First-principles data

| formula | space group | system | theory | remark | result |
|---|---|---|---|---|---|
| ordered Hf0.5Zr0.5O2 | #65 | cerium-for-hafnium substitution (CeHf) | G0W0 from r2SCAN + r2SCAN relaxation energies | less sure for a partly filled d or f shell; the host's gap may be too narrow; not converged with the cell's size; not checked against measurements | trap level Et − Ev (0/−1) 3.46 eV |
| germanium (100) surface in the 2×1 reconstruction with one hydrogen atom at each end of every dimer | - | etch step (*Ge)2(*GeH)Ge• + CH3F(g) → (*Ge)2(*GeH)GeF + CH3(g) (the dangling bond taking F from CH3F), simulation box with 1.28 nm² in-plane area | HSE06-D3(BJ)//r2SCAN+rVV10 with a ωB97M-V cluster correction | r2SCAN+rVV10 missed its lab check on barriers; semilocal DFT tends to lower or remove radicals' barriers | ΔE‡ relative to the adsorbed reactants 1.43 eV; ΔETS vs. isolated reactants 1.22 eV; ΔE‡_rev (adsorbed products → TS) 1.32 eV; effective activation energy Ea,eff (largest rise from any state to any subsequent state, desorption included) 1.43 eV |
| pristine (-111) facet of m-HfO2 | - | one impact of a neutral 25 eV N atom, normally incident, aimed 0.80 Å from O at depth 1.2 Å and 1.59 Å from Hf at depth 1.2 Å, substrate temperature 0 K, depths relative to the highest substrate atom, negative above it | r2SCAN molecular dynamics | one trajectory, not a mean | shortest projectile–atom distance in the 18.6 fs snapshot 1.03 Å; shortest projectile–atom distance in the 23.1 fs snapshot 1.39 Å; shortest projectile–atom distance in the 64.1 fs snapshot 2.08 Å; shortest projectile–atom distance in the 130.4 fs snapshot 1.65 Å; shortest projectile–atom distance in the 230.6 fs snapshot 1.57 Å; shortest projectile–atom distance in the 373.3 fs snapshot 1.22 Å |
| ZrC | #225 | gold-for-carbon substitution (AuC) | optB86b-vdW on r2SCAN geometries | not checked against measurements | heat of solution of gold (references: bulk Au, diamond-phase carbon) 3.74 eV |
| MoSi2 | #139 | Cl at a vacancy trap on the Mo sublattice, nearest neighbors of Cl: 5 Si | DFT (r2SCAN) | - | Bader charge on Cl -1.03 e; Cl Bader volume 16.0 Å^3 |
| Al3Ni2 | #164 | D513, tensile strain along [2-1-10], remaining stresses relaxed | RPBE | not checked against measurements; in r2SCAN an instability sets in before the peak | nominal tensile strain at the stress maximum 22.5 % |
| rock salt ZnO with Si on 4.17% of the cation sites and compensating vacancies on 4.17% of the cation sites | - | stress-free, one quasi-random Zn44Si2O48 cell | HSE06 on r2SCAN+rVV10 geometries | not checked against measurements | valence band top measured from that of the wurtzite phase, using anion alignment -0.25 eV; lowest unoccupied level relative to that of the wurtzite phase, aligned at the anions 0.28 eV |
| amorphous SiO2 surface with an OH density of 4.1 nm⁻² | - | reaction O-H* + O-SiF3* → (O)2SiF2* + HF (later ligand exchange; following O-H* + SiF4 → O-SiF3* + HF; the grafted Si is bonded to one O of the surface), slab model with a 1.45 nm² lateral cell | transition-state theory on r2SCAN+rVV10 | this method missed its lab check on barriers; a higher saddle may lie on the way; one patch of a glass that a learned potential made | log10 k (k in s⁻¹) at 100 °C 0.0; log10 k (k in s⁻¹) at 200 °C 2.3; log10 k (k in s⁻¹) at 300 °C 3.8; log10 k (k in s⁻¹) at 400 °C 4.8 |